DFT results

When Mg on Si's site next to S on C's site in 4H-SiC (P63mc) (4H polytype, charge +1, spin 1/2, on the quasi-cubic site of C and the quasi-cubic site of Si, about C1 symmetry, nucleus: Si with 4 C at 1.87 to 1.91 Å, 1.87 Å from the atom with the most spin) is calculated with hybrid DFT (HSE06) (remark: the isotropic part lacks core polarization), the ²⁹Si isotropic hyperfine coupling constant is 25.3 MHz and the anisotropic ²⁹Si hyperfine constant b (A∥ = a + 2b) is 0.37 MHz.
We ran hybrid DFT (HSE06) on substitutional Te complexed with substitutional B (Te$_{\mathrm{Si}}$–B$_{\mathrm{Si}}$) in diamond cubic elemental silicon (#227) (charge 0, spin 1/2, about Cs symmetry, nucleus: Si with 3 Si at 2.33 to 2.34 Å and 1 Te at 2.66 Å, with the most spin, mean of 2 alike) (remark: the cell is far too small for this state; sensitive to the k-mesh; the isotropic part lacks core polarization) and found that its ²⁹Si isotropic hyperfine coupling constant is -9.54 MHz and its anisotropic ²⁹Si hyperfine constant b (A∥ = a + 2b) is -8.63 MHz.